Computed values

At the ωB97M-V//ωB97X-D3(BJ) level, the protonolysis reaction AlH(CH3)2(g) + CH3OH(g) → AlH(CH3O)(CH3)(g) + CH4(g) (remark: this method missed its lab check on activation energies) shows an activation enthalpy at 298 K (from separated reactants, singlet path) of -21.3 kJ/mol.
At the r²SCAN-D4//ωB97X-D3(BJ) level, the gas-phase ligand exchange Ru(CH3)Cp(CO)2 + SiH2Cl2 → RuCpCl(CO)2 + SiH2ClCH3 (remark: not checked against measurements; part of the path wasn't followed, so the barrier may be higher) shows an activation enthalpy at 298 K (from separated reactants, singlet path) of 137.4 kJ/mol.